- copper (Cu) (Fm-3m), atomic O_ads on the (100) face, unreconstructed, with the step along [011], on the vicinal (9 -1 1) surface with terraces 11.4 Å wide, one O per 7.6 Å of step, with O at the step, bonded to 2 Cu of the step's edge and 2 Cu of the terrace: RPBE on rescaled PBEsol geometries (remark: not checked against measurements; sensitive to the k-mesh) E − E(most stable terrace site) 0.00 eV
- baddeleyite-type hafnium(IV) oxide, pair made of a Si atom occupying a Hf lattice site and a N interstitial defect, in its lowest form at each charge: DD-r²SCAN (remark: not checked against measurements) V_rel (q = +2, E_F = VBM) 4.5 Å^3, relaxation volume for q = +2, E_F at the CBM 7.0 Å^3